Calculated properties

orthorhombic perovskite SrHfO3(001) (space group Pnma, No. 62)
functional: the study of adsorption in HSE06 (starting from r2SCAN's structures)
ΔE_H* (HSE06): 0.76 eV

Mo3Al2C(110) (space group P4132, No. 213)
functional: the study of adsorption in HSE06 (starting from r2SCAN's structures)
ΔE_H* (HSE06): -0.97 eV

CuZn2AlSe4(102) (space group I-42m, No. 121)
functional: the study of adsorption in HSE06 (starting from r2SCAN's structures)
remark: at this coverage
ΔE_H* (HSE06): 0.71 eV

Ta5GaB2(001) (space group I4/mcm, No. 140)
functional: the study of adsorption in HSE06 (starting from r2SCAN's structures)
ΔE_H* (HSE06): -1.35 eV
OH adsorption energy (HSE06): -2.465 eV
difference in adsorption energy (H minus OH) at the HSE06 level: 1.11 eV

US2O9(110) (space group P-1, No. 2)
functional: the study of adsorption in HSE06 (starting from r2SCAN+rVV10's structures)
ΔE_H* (HSE06): -0.24 eV

Ag2HgGeTe3S(010) (space group Cm, No. 8)
functional: the study of adsorption in HSE06 (starting from r2SCAN+rVV10's structures)
remark: at this coverage
ΔE_H* (HSE06): 0.77 eV

BaCu2GeS4(10-14) (space group P3121, No. 152)
functional: the study of adsorption in HSE06 (starting from r2SCAN+rVV10's structures)
ΔE_H* (HSE06): -1.39 eV

InAl4Sb5(100) (space group Imm2, No. 44)
functional: the study of adsorption in HSE06 (starting from r2SCAN+rVV10's structures)
ΔE_H* (HSE06): 0.54 eV

sigma-Ni2P2O7 (space group P21/c), (010) surface
functional: the study of adsorption in HSE06 (starting from r2SCAN's structures)
ΔE_H* (HSE06): 1.45 eV

Rh3ZnAl2 (space group P-3m1), (01-12) surface
functional: the study of adsorption in HSE06 (starting from r2SCAN's structures)
ΔE_H* (HSE06): -0.53 eV
CO adsorption energy (HSE06): -1.985 eV
difference in adsorption energy (H minus CO) at the HSE06 level: 1.45 eV

Ta2ReOs(110) (space group Fm-3m, No. 225)
functional: the study of adsorption in HSE06 (starting from r2SCAN's structures)
ΔE_H* (HSE06): -1.198 eV

InSiS3(10-10) (space group P-31m, No. 162), slab: large
functional: the study of adsorption in HSE06 (starting from r2SCAN's structures)
ΔE_H* (HSE06): 0.34 eV